Simulation summary

AgRb$_{2}$Se$_{4}$V [Fddd, #70]
functional: r²SCAN+rVV10
net moment: 0.00 μB per atom

(21$\bar{3}$1) CuGa$_{2}$Li$_{6}$ surface [R$\bar{3}$m, #166]
functional: DFT (r2SCAN)
work function: 2.82 eV